Simulation summary

1. m-zirconium dioxide, substitutional Si on the Zr site next to substitutional Ca on the Zr site, charge -1, spin 1/2, about C1 symmetry, nucleus: Zr with 7 O at 2.07 to 2.28 Å, 2.18 Å from the atom with the most spin: DFT-HSE06 (remark: this charge is never the stable one) quadrupole coupling eQVzz/h of ⁹¹Zr 13.8 MHz, field-gradient asymmetry η 0.59, net spin on the atom (in its Voronoi cell) -0.001 electrons, net s spin on the atom (in its PAW sphere) -0.001 electrons, net d spin on the atom (in its PAW sphere) -0.002 electrons